First-principles data

[MACE-MPA-0 (machine-learned potential)] tetragonal Fe₆CoNi₅ (P4/mmm, #123): bulk modulus = 168 GPa
[rigid-ion Morse (force field)] hexagonal Li₈SnO₆ (P6₃cm, #185): bulk modulus = 102 GPa
[SevenNet-0+D3(BJ) (machine-learned potential)] rhombohedral VCr₂AlO₆ (R3, #146) (remark: not the ground state): bulk modulus = 203 GPa
[PET-OMat-S (machine-learned potential)] hexagonal VWB₄ (P-6m2, #187): bulk modulus = 291 GPa
[GFN1-xTB (tight binding)] tetragonal Pb₅STe₄ (I4/mmm, #139): bulk modulus = 93 GPa
[DFT (PBE)] TiPtAl2 (Fm-3m), on the lattice of TiNiAl2: bulk modulus = 190 GPa
[MACE-MPA-0 (machine-learned potential)] MgHgS2 (P-4m2): bulk modulus = 52 GPa
[PBEsol+D3] hexagonal Ga₂TeSe (P-6m2, #187): bulk modulus = 34 GPa
[MACE-MPA-0 (machine-learned potential)] monoclinic Zr₅CN₄ (C2/m, #12): bulk modulus = 249 GPa
[DFT (PBEsol)] trigonal InGaSb₂ (P3m1, #156): bulk modulus = 46 GPa
[DFT-LDA] rhombohedral Tl₄C₃ (R-3m, #166): bulk modulus = 85 GPa
[PET-OMat-S (machine-learned potential)] In3Ga (Cmmm): bulk modulus = 36 GPa